DFT results

At the HISS level, LaPdCuZn in R3m shows a θ_D from the mean sound velocity of 236.5 K.
At the DFT (LDA) level, CaYSe2 in P4/mmm shows a θ_D from the mean sound velocity of 345.8 K.